Simulation summary

r2SCAN ΔSCF on r2SCAN+rVV10 geometries run on clean monoclinic HfO₂(001) surface, surface Hf atom (bonded to 6 O, and to N of the adsorbate; 1.0 Å below the adsorbate-free surface's top heavy atom) beside intact adsorbed N2H4, adsorption density 0.95 nm⁻² (remark: its lab check passed, but had no case like this; the surface is metastable, as it has a lower form; less sure for a transition metal in a compound) finished: hafnium 4f7/2 core-electron binding energy shift (ΔCEBE) from the same level in the substrate = 0.10 eV, initial-state contribution to the Hf 4f7/2 core-level shift relative to the substrate peak = -0.03 eV, Hf 4f7/2 core-level shift from the substrate line (final-state part only) = 0.13 eV